We ran r²SCAN on Na2SiAs2 [#72] and found that its ΔE_f is -0.48 eV/atom.
We ran r²SCAN on Sr2EuReO6 (strontium europium rhenium oxide) [#14] and found that its nearest-neighbour Re–O distance is 1.93 Å, its nearest-neighbour Eu–O distance is 2.34 Å and its nearest-neighbour Sr–O distance is 2.51 Å.
When CdRh2S4 (cadmium rhodium sulfide) [#227] is calculated with r²SCAN shifted to the HSE06 gap, the optical absorption coefficient for vertical transitions at a wavelength of 589 nm is 0.00 per μm and the ideal PCE at 0.5 μm absorber thickness (direct transitions only) is 14.5 %.
We ran r²SCAN+U+rVV10 on Na2MnI2Cl2 [C2/m] and found that its m_e*[010] is 1.1 m₀ and its effective mass m_n* for electrons 9° away from the a axis is 13 m₀.
When ZrRu6Al5 intermetallic [#71] is calculated with r²SCAN, the interband ε_2 at 3 eV is 12 and the interband ε_2 at 5 eV is 9.2.
We ran r²SCAN+rVV10 on α-MnTe [P63/mmc] and found that its occupation n_3d per Mn atom is 5.4, its centroid of the occupied Mn 3d PDOS (E_VBM = 0) is -3.61 eV, its occupation n_5s per Te atom is 1.9, its centroid of the occupied Te 5s PDOS (E_VBM = 0) is -11.67 eV, its occupation n_5p per Te atom is 4.9 and its centroid of the occupied Te 5p PDOS (E_VBM = 0) is -3.28 eV.
We ran r²SCAN+rVV10 on CdInSbSe [R3m] and found that its mean Bader atomic volume of cadmium is 24.5 Å³, its mean Bader atomic volume of indium is 25.3 Å³, its mean Bader atomic volume of antimony is 40.6 Å³ and its mean Bader atomic volume of selenium is 36.3 Å³.
When C8H5ClN2O6 [P-1] is calculated with r²SCAN+rVV10, the ΔE_hull is 556 meV atom⁻¹, the energy of cohesion is 4.84 eV/atom and the crystal density is 1.82 g/cm³.
When Y3Rh7Pt2 intermetallic [#166] is calculated with r²SCAN, the occupation n_4d per Y atom is 1.9, the Y 4d-band center vs. E_F (occupied states) is -2.50 eV, the occupation n_4d per Rh atom is 8.3, the Rh 4d-band center vs. E_F (occupied states) is -2.54 eV, the occupation n_5d per Pt atom is 8.9 and the Pt 5d-band center vs. E_F (occupied states) is -3.40 eV.
When Zn2Ga intermetallic [#62] is calculated with r²SCAN, the R(450 nm) is 78 %, the R(550 nm) is 75 %, the R(633 nm) is 70 % and the R(650 nm) is 69 %.
When BaSr2Al2 intermetallic [#36] is calculated with r²SCAN+rVV10, the mean net atomic charge of Ba from Bader analysis is 0.91 e, the mean net atomic charge of Sr from Bader analysis is 0.90 e and the mean net atomic charge of Al from Bader analysis is -1.35 e.
We ran r²SCAN+rVV10 on Rb2PdBr3Cl [#38] and found that its occupation n_3p per Cl atom is 5.6 and its centroid of the occupied Cl 3p PDOS (E_VBM = 0) is -2.38 eV.